Formula, System, Method, Remark, Log10 of the rate constant of the reaction from the adsorbed state in s⁻¹ (250 °C)
pristine (100) surface of TiN, "reaction Zr(NMe2)4 → C8H23N4Zr* + H* (by C-H scission, with the H going to the surface's N; Zr(NMe2)4 = tetrakis(dimethylamido)zirconium), 1.16 nm² surface unit cell, gas-phase pressure of 10 Pa", transition-state theory on optB88-vdW//r2SCAN+rVV10, r2SCAN+rVV10 missed its lab check on sticking probabilities; with estimated vibrations, 0.1
bare Co(0001) surface, "reaction [C5H14NSi]* + Hf(NMe2)4 → NMe2* + [C5H14NSi]Hf(NMe2)3* (Hf(NMe2)4 = tetrakis(dimethylamido)hafnium) at a full inhibitor layer of (dimethylamino)trimethylsilane (bound by SiMe3(NMe2) → SiC5H14N* + ½ H2; 2.0 per nm²), 1.47 nm² surface unit cell, gas-phase pressure of 10 Pa", transition-state theory on optB88-vdW//r2SCAN+rVV10, "not checked against measurements; a structure isn't fully relaxed; from a constrained structure, not a true saddle; with estimated vibrations", -12.5
OH-terminated amorphous SiO2 (4.1 OH nm⁻²), "reaction [C6H4N3]* + Hf(NMe2)4 → NMe2* + [C6H4N3]Hf(NMe2)3 (Hf(NMe2)4 = tetrakis(dimethylamido)hafnium) at a full inhibitor layer of benzotriazole (bound by benzotriazole + OH* → C6H4N3* + H2O; 2.1 per nm²), 1.45 nm² surface unit cell, gas-phase pressure of 10 Pa", transition-state theory on rev-vdW-DF2//r2SCAN+rVV10, not checked against measurements; an unconfirmed saddle; one patch of a glass that a learned potential made; the slab has a lower form; with estimated vibrations, 0.8
OH-terminated amorphous HfO2 (6.7 OH nm⁻²), "reaction Hf(NMe2)4 → HfC8H24N4(H)* (in which the surface's O-H bond parts, with what it took from the surface in brackets; Hf(NMe2)4 = tetrakis(dimethylamido)hafnium) at a full inhibitor layer of ethanol (bound by EtOH + OH* → C2H5O* + H2O; 5.9 per nm²), less one molecule per cell,, 1.19 nm² surface unit cell, gas-phase pressure of 10 Pa", transition-state theory on rev-vdW-DF2//r2SCAN+rVV10, not checked against measurements; one patch of a glass that a learned potential made; with estimated vibrations, 3.1